Calculated properties

Task: estimate the WC result for a 2D form of HfZrS2Se2 (in-plane ε_xx = ε_yy = -1%).
Answer: calculated E_g 0.39 eV

Q: What does PBE give for a 2D form of FeSe (in-plane ε_xx = ε_yy = +0.8%) (remark: doubtful)?
A: The average nearest-neighbor distance is 2.303 Å, the out-of-plane distance between the outermost atoms is 2.729 Å, the d_min(Se–first shell) is 2.303 Å and the longest Se–X distance (X = first-shell neighbor) is 2.303 Å.

Q: What does MACE-MPA-0 (machine-learned potential) give for Ba2TaZrO6 (P4/mmm)?
A: The elastic tensor component C44 is 64.86 GPa, the Voigt-Reuss-Hill Poisson ratio ν_VRH is 0.283, the polycrystalline longitudinal elastic wave velocity v_l is 5.944 km/s, the speed of sound (shear waves, polycrystal) is 3.270 km/s and the Debye temperature (elastic) is 442.2 K.

Task: estimate the PBEsol0 result for CuAg2TeS3Cl (Cm, no. 8).
Answer: calculated E_g 2.33 eV

Task: estimate the PBE result for Ba2NdIn (Fm-3m, no. 225).
Answer: calculated E_g 0.00 eV

Task: estimate the optB88-vdW result for HfTa2CN2 (P3m1).
Answer: N(E) within ~0.2 eV of E_F 0.369 states/eV per atom

Task: estimate the r²SCAN result for Cs2Te3 (Cmc21) (+1.5% shear strain between [100] and [010]).
Answer: average electron effective mass 0.43 mₑ

Q: What does PBEsol give for AuGa3 (Amm2, no. 38) (shear strain of +3% between the [010] and [100] directions)?
A: The N(E) within ~0.2 eV of E_F is 0.360 states/eV per atom, the average electron speed at the Fermi level is 10.37 10⁵ m/s, the energy relative to the unstrained structure is 1.085 meV/atom and the stress in shear is 0.660 GPa.

Q: What does LDA give for NbTiSi2 (Cmmm, no. 65) (remark: doubtful)?
A: The average electron speed at the Fermi level is 4.175 10⁵ m/s.

Q: What does r²SCAN give for a 2D form of Zr3GeSSe7 (remark: doubtful)?
A: The ionization potential (IP) is 6.01 eV.

Q: What does PET-MAD-S 1.6 (machine-learned potential) give for Mo2NbN3 (P-3m1, no. 164)?
A: The formation energy from the elements is -0.47 eV/atom.

Task: estimate the PET-MAD-S 1.6 (machine-learned potential) result for V3PdCu3Zn (P4mm, no. 99).
Answer: bulk modulus B 151 GPa